Formula, Space group, System, Functional, Result
Sr4Pt4SiP3, R3, -, r²SCAN, total magnetic moment per atom 0.00 μB/atom
Cs2AgRhF6, Fm-3m, element: Rh, PBEsol+U+V (U and V by linear response), fundamental gap from Hubbard-corrected PBEsol (PBEsol+U+V) 2.92 eV